DFT results

Σ3 (55-1)//(117) asymmetric [1-10] tilt grain boundary in cubic diamond Ge / r2SCAN (remark: may depend on the cell's size) / d_min(Ge-Ge) 2.40 angstrom